DFT results

A neutral As vacancy (site 1 of 4) in Ga5BAs6 (space group Pmm2) (24-atom cell, from the pure elements) was studied in PET-OMat-S+D3(BJ) (machine-learned potential), where its defect formation energy equals 3.2 eV.

the hexagonal GdCl₃ (0001) surface (6.1 Å slab) was studied in MACE-MPA-0 (machine-learned potential), where its specific surface energy equals 0.4 J m-2.

A sheet of Bi2Sb2SeTe4S was studied in DFT (PBE) (remark: doubtful), where its ionization potential (IP) equals 5.5 eV.

The neutral oxygen self-interstitial in Mn₅O₈ (space group C2/m, #12) (26-atom supercell) was studied in DFT (PBE) (remark: doubtful: this method may have relaxed the cell to another structure than the given one), where its net spin magnetization integrated over the cell equals 2 μ_B and its highest spin magnetic moment among all atomic sites equals 3.605 μ_B.

the alpha-quartz SiO₂ (0001) surface (7.3 Å slab) was studied in DFT (PBEsol), where its E_vac − E_CBM equals 4.9 eV. Measurements on SiO2 (amorphous) find an electron affinity of 0.9 eV (298 K).

Within DFT (PBEsol), the (11-20) surface of AlGaN2 (space group P3m1) (9.4 Å film) is found to have an E_vac − E_CBM of 3.5 eV.

Zr₂TiNbN₄ (space group C2/m, #12) was studied in PET-MAD-S 1.6 (machine-learned potential), where its bulk modulus B0 equals 228 GPa.

A (010)-oriented film of YScInN₃ (approximately 7 Å thick, indexed in the unit cell of the ordered structure) was studied in DFT (PBE), where its a equals 3.343 Å, its b-axis lattice constant equals 9.933 Å, its mean distance to the closest neighbouring atom equals 2.295 Å and its thickness d from the bottommost to the topmost atom equals 4.722 Å.

the In₃N₂As (100) surface (space group Imm2, #44) (3.7 Å slab) was studied in DFT (LDA), where its E_vac − E_CBM equals 3.8 eV.

the D023 ZrAl₃ (100) surface (8.0 Å slab) was studied in DFT (r2SCAN), where its N(E) within ~0.2 eV of EF equals 0.493 states/eV per atom.

The (001) surface of AgCuSn (space group I4/mmm) (13.3 Å film) was studied in DFT (r2SCAN) (remark: doubtful: it includes the strain energy of another functional's geometry), where its specific surface energy equals 0.8 J m-2.

Within rVV10, a sheet of Zn2PBr (space group R3m) (1 layer) (remark: doubtful: it includes the strain energy of another functional's geometry) is found to have an enthalpy of formation of -0.4 eV atom⁻¹.

Within DFT (PBE), Mn2Fe2Ni7Pt5 (space group I-42m) is found to have a N(E) within ~0.4 eV of EF of 0.793 states/eV per atom, a spin polarization around the Fermi energy of -24.51 %, a highest spin magnetic moment among all atomic sites of 3.591 μ_B and a mixing energy relative to MnFeNi₆ and MnFePt₆ in the P4/mmm structure of -42.60 meV/atom.

ordered Mg₀.₇₅Zn₀.₂₅Se (space group P4̄3m, #215) was studied in HSE06@PBE, where its calculated electronic band gap equals 3.0 eV.

A neutral vacancy on the carbon sublattice (next to 2 Nb and 4 Ta) in Ta₃Nb₃C₂N₄ (space group Cm, #8) (36-atom cell, chemical potentials of the pure elements) was studied in DFT (PBEsol), where its defect formation energy equals 1.4 eV.

Within MS2, the (110) surface of chalcopyrite CuGaSe2 (space group I-42d) (7.9 Å film) is found to have an ionization potential (IP) of 5.2 eV.

A nitrogen-on-carbon substitution (next to 3 Si and 1 Ta) in TaSiC₂ (space group P6₃mc, #186) (sublattice concentration 1/16) was studied in DFT (PBEsol), where its substitution energy E_sub equals -1.2 eV.

An antimony-on-sulfur substitution in a sheet of GeS (6.25% Sb doping) was studied in DFT (PBE), where its work function φ equals 4.5 eV.

Within DFT (PBE), LiAg₂ (space group P2/m, #10) is found to have a N(E) within ~0.2 eV of EF of 0.249 states/eV per atom.

Janus SnSSe was studied in PET-OMat-S+D3(BJ) (machine-learned potential), where its mean atomic volume equals 24 Å3/atom.

SrB₄S₇ (space group Pmn2₁, #31) was studied in PBEsol+D3(BJ) (remark: doubtful: it includes the strain energy of another functional's geometry), where its enthalpy of formation equals -0.9 eV atom⁻¹.

A two-dimensional (2D) nanosheet of 1T-HfS₂ (space group P3̄m1, #164) (4-layer slab) was studied in DFT (r2SCAN), where its ionization potential (IP) equals 6.6 eV.

the PtBi₂ (100) surface (space group I4/mmm, #139) (8.5 Å slab) was studied in DFT (PBEsol), where its work function φ equals 4.5 eV.

CsPbCl3 (space group Amm2) was studied in PET-MAD-S 1.6 (machine-learned potential), where its enthalpy of formation equals -1.8 eV atom⁻¹.

the ordered Sn₀.₅Ge₀.₅O₂ (100) surface (space group P4̄2₁m, #113) (4.6 Å slab) was studied in DFT (r2SCAN) (remark: doubtful: it includes the strain energy of another functional's geometry), where its specific surface energy equals 1.1 J m-2.

Within DFT (r2SCAN), a lead-on-indium substitution (3-fold site) in In₃Na₅O₄ (space group Pmm2, #25) (16.7% Pb doping) is found to have a N(E) within ~0.4 eV of EF of 0.097 states/eV per atom.

the Ti (001) surface (space group Fm3̄m, #225) (12.2 Å slab) was studied in DFT (r2SCAN) (remark: doubtful: it includes the strain energy of another functional's geometry), where its specific surface energy equals 1.8 J m-2. Experiment gives Ti (phase not stated) a mean surface energy of 1.69 J/m² (at the melting point).

Within DFT (LDA), WTe₂ (space group R3m, #160) is found to have a harmonic average of the effective mass of holes over crystal directions of 1.080 m_e.

The (11-20) surface of γ-MoC (space group P-6m2) (7.2 Å film) was studied in DFT (PBE) (remark: doubtful: it includes the strain energy of another functional's geometry), where its specific surface energy equals 3.5 J m-2.

the ordered NiGe₀.₅Si₀.₅ (010) surface (space group Pmc2₁, #26) (5.6 Å slab) was studied in revPBE, where its work function φ equals 4.0 eV.

A neutral vacancy on the strontium sublattice (site 2 of 2) in Sr₃ZrTi₂O₉ (space group P3̄m1, #164) (30-atom cell, chemical potentials of the pure elements) was studied in DFT (LDA), where its defect formation energy equals 9.3 eV.

Within DFT (PBEsol), In₂Al₅Ga₃N₁₀ (space group Pm, #6) is found to have a mean bond length at the Al site for 6-fold coordination of 2.075 Å and a mean bond length at the Ga site for 6-fold coordination of 2.098 Å.